{"formula": "Bi2Sb2STe5", "sg": "P2/m, #10", "xc": "PET-OMat-S+D3(BJ) (machine-learned potential)", "arithmetic mean of the Voigt and Reuss shear moduli [GPa]": 18.05, "Young's modulus E in the Hill approximation [GPa]": 46.92, "ν (Hill average)": 0.300}